DFT results

Cd1 Cl4 Cu1 H8 O4 (P-1, triclinic), neutral missing oxygen atom (3-fold site), 36-atom cell
functional: PBEsol
mean outward shift of the defect site's first shell of neighbours: -0.649 Å
largest shift of a host atom: 0.910 Å

CoC6N6H3 (P-31m, trigonal), neutral lithium interstitial defect, 32-atom cell, from the pure elements
functional: LDA
remark: doubtful: it includes the strain energy of another functional's geometry
formation energy: -0.4 eV